DFT results

We ran r2SCAN on the Ru-O pair (Ru on Al's site and interstitial O) in Al in Fm-3m (108 atoms in the defect-free supercell) and found that its Ru–O interatomic distance (most energetically favourable geometry identified) is 3.37 Å.

When gaseous RuOF2 (name: difluorooxoruthenium) is calculated with ωB97X-D3(BJ), the ruthenium–oxygen distance is 1.586 Å, the distance from central Ru to ligand F is 1.842 Å, the θ(F–Ru–F) is 101 ° and the F–Ru–O interatomic angle is 130 °.

We ran ωB97X-D3(BJ) on gaseous RuOI2 (name: diiodooxoruthenium) (remark: a ground state's spin is unsure) and found that its ruthenium–oxygen distance is 1.590 Å, its distance from central Ru to ligand I is 2.492 Å, its θ(I–Ru–I) is 112 ° and its I–Ru–O interatomic angle is 124 °.

We ran ωB97X-D3(BJ) on the gas-phase protolysis Ru(C2H5)Cp(CO)2 + HCOOH → Ru(HCOO)Cp(CO)2 + C2H6 and found that its r_Ru–O (new bond in product 1) is 2.06 Å, its Mayer bond order of the new Ru-O bond in the first product is 0.63, its Hirshfeld partial charge on the Ru atom of the first product is 0.38 e, its new H–C bond length in the second product is 1.10 Å and its MBO(H–C) for the new bond in the second product is 0.98.

We ran ωB97X-D3(BJ) on gaseous RuOCl3⁻ (singlet, anion of: trichlorooxoruthenium) and found that its ruthenium–oxygen distance is 1.631 Å, its distance from central Ru to ligand Cl is 2.283 Å, its θ(Cl–Ru–Cl) is 99 ° and its Cl–Ru–O interatomic angle is 118 °.

We ran ωB97X-D3(BJ) on the gas-phase reaction Ru(dmpd)2 + Si(OH)4 → Ru(OSi(OH)3)(dmpd) + Hdmpd (second reactant: a molecular model of a silanol, in a model with no Si-H; surface modeled: silica; Hdmpd: 2,4-dimethyl-1,3-pentadiene, dmpd: 2,4-dimethylpentadienyl) (remark: the new group bends back onto the metal, which a surface may not allow) and found that its r_Ru–O (new bond in product 1) is 2.03 Å, its Mayer bond order of the new Ru-O bond in the first product is 0.53 and its Hirshfeld partial charge on the Ru atom of the first product is 0.41 e.

When gaseous Ru(acac)(cod)⁺ (triplet, cation of: (acetylacetonato)(1,5-cyclooctadiene)ruthenium) is calculated with ωB97X-D3(BJ), the distance from central Ru to ligand O is 1.985 Å, the min. Ru-C distance (centre to ligand) is 2.185 Å, the center-to-ligand d_max(Ru–C) is 2.200 Å, the θ(O–Ru–O) is 89 °, the smallest O-Ru-cod angle is 135 degrees and the largest O-Ru-cod angle is 136 degrees.

When the gas-phase protolysis Ru(C2H5)Cp(CO)2 + HCOOH → Ru(C2H5)(HCOO)(CO)2 + CpH is calculated with ωB97X-D3(BJ), the r_Ru–O (new bond in product 1) is 2.15 Å, the Mayer bond order of the new Ru-O bond in the first product is 0.76, the Hirshfeld partial charge on the Ru atom of the first product is 0.43 e, the new H–C bond length in the second product is 1.11 Å and the MBO(H–C) for the new bond in the second product is 0.92.